Simulation summary

Crystal; Symmetry; Case; Method; Remark; Result
hafnium diboride; P6/mmm; Mo_Hf, chemical potentials bounded by the elemental phases or spontaneous vacancy formation, competing compounds not considered; optB86b-vdW on r²SCAN geometries; "not checked against measurements; may not be converged with the cell's size"; "solution energy of Mo under Hf-rich conditions, relative to bulk Mo 2.40 eV; solution energy of Mo under B-rich conditions, relative to bulk Mo -0.72 eV"
TiAlN2 (titanium aluminum nitride); I41/amd; Rh_Al, chemically ordered alloy; r2SCAN; not checked against measurements; heat of solution of rhodium (references: bulk Rh and bulk Al) 4.12 eV
vitreous TiO2; -; one triplet O2 molecule, lowest-energy site in one cell, centered 2 Å from the nearest atom of the pristine glass, shortest O–O contact 2.34 Å; r²SCAN+rVV10; "not checked against measurements; a learned potential made the glass; the search can miss sites where the gas takes an electron or reacts"; "solution energy E_sol (gas-phase reference, negative = bound) 0.76 eV; ZPE correction to E_sol 0.05 eV"
Ta4N3 (tantalum nitride); I4/mmm; Ca_Ta, defect rock-salt structure with ordered vacancies, lowest of the crystallographically distinct sites; RPBE on r²SCAN geometries; not checked against measurements; heat of solution of calcium (references: bulk Ca and bulk Ta) 0.03 eV
scandium trialuminide; Pm-3m; bound Br–vacancy pair, with the vacancy on the Sc site,, Br neighboring 12 Al, incl. Sc vacancy formation, μ_Br from HBr with H2 as product, μ_Sc from pure Sc; RPBE on rescaled r²SCAN geometries; not checked against measurements; "dissolution energy neglecting zero-point vibrations 4.46 eV; impurity solution energy after r2SCAN zero-point correction 4.46 eV"
TiTaN2 (titanium tantalum nitride); I41/amd; bound O–vacancy pair, with the vacancy on the Ta site,, O next to 1 Ti and 2 Ta and 3 N, one Ti atom moved from its own site to a site of Ta, including the vacancy's formation, O taken from O2 gas, removed Ta referred to the pure element; r2SCAN; "not checked against measurements; the real crystal is probably full of vacancies, unlike this ideal one"; "dissolution energy neglecting zero-point vibrations -0.86 eV; ZPE-corrected solution energy -0.80 eV"
molybdenum monophosphide; P-6m2; Ga_Mo, chemical potentials bounded by the elemental phases or spontaneous vacancy formation, competing compounds not considered; RPBE on r²SCAN geometries; not checked against measurements; "solution energy of Ga under Mo-rich conditions, relative to bulk Ga 3.38 eV; solution energy of Ga under P-rich conditions, relative to bulk Ga 2.13 eV"
tungsten monocarbide; P-6m2; Rh_C, chemical potentials bounded by the elemental phases or spontaneous vacancy formation, competing compounds not considered; RPBE on r²SCAN geometries; not checked against measurements; "solution energy of Rh under W-rich conditions, relative to bulk Rh 6.85 eV; solution energy of Rh under C-rich conditions, relative to bulk Rh 7.26 eV"